DFT results

CCSD(T) with measured sublimation enthalpies predicts that the reaction 4/3 RuOF4(g) + 4/3 SiH4(g) → Ru(s) + 1/3 RuO4(g) + 4/3 SiF4(g) + 8/3 H2(g) has a ΔH_298K for the reaction of -13.31 eV.
ωB97M-V with measured sublimation enthalpies and rev-vdW-DF2's formation energy of the solid gives the reaction Ru(Me-amd)2(CO)2(g) + 1/3 Si3H8(g) → RuSi(s) + 2 CH3NCCH2(g) + 2 HCN(g) + 2 CO(g) + 13/3 H2(g) (Me-amd: N,N'-dimethylacetamidinate) (remark: this method missed its lab check) a ΔH_298K for the reaction of 5.36 eV.
CCSD(T) with measured sublimation enthalpies gives the reaction Rh(acac)(CO)2(g) + 3 N2H4(g) → Rh(s) + 4 CO(g) + 7/2 H2(g) + 3 N2(g) + 3 CH4(g) (acac: acetylacetonate) a ΔH_298K for the reaction of -3.31 eV.
ωB97M-V with measured sublimation enthalpies predicts that the reaction of Ir(CH₂CHCH₂)₃(g) with 9 HCOOH(g) to give Ir(s), 18 CO(g) and 33/2 H₂(g) (remark: this method missed its lab check) has a ΔH_298K for the reaction of 13.06 eV.
CCSD(T) with measured sublimation enthalpies and rev-vdW-DF2's formation energy of the solid predicts that the reaction MoF₆(gas) + 7/2 SiH₃Cl(gas) ⟶ MoSi₂(solid) + 3/2 SiF₄(gas) + 7/2 H₂(gas) + 7/2 HCl(gas) has a ΔH_298K for the reaction of -8.67 eV.
ωB97M-V with measured sublimation enthalpies and rev-vdW-DF2's formation energy of the solid gives the reaction Nb(CH3)3Cl2(g) + 3 SiH4(g) → NbSi2(s) + SiCl2(g) + 9/2 H2(g) + 3 CH4(g) (remark: this method missed its lab check) a ΔH_298K for the reaction of -4.07 eV.
ωB97M-V with measured sublimation enthalpies and rev-vdW-DF2's formation energy of the solid gives the reaction 1/2 [NiCl2]2(g) + 3 SiH3N(CH3)2(g) → NiSi2(s) + 3 CH3NCH2(g) + SiCl2(g) + 6 H2(g) (remark: this method missed its lab check) a ΔH_298K for the reaction of 2.21 eV.
ωB97M-V with measured sublimation enthalpies and rev-vdW-DF2's formation energy of the solid gives the reaction Co(EtCp)2(g) + 3 AlH(CH3)2(g) → CoAl(s) + 2 Al(CH3)3(g) + 7/2 CH2CHCCH(g) + 7/2 H2(g) (remark: this method missed its lab check) a ΔH_298K for the reaction of 6.19 eV.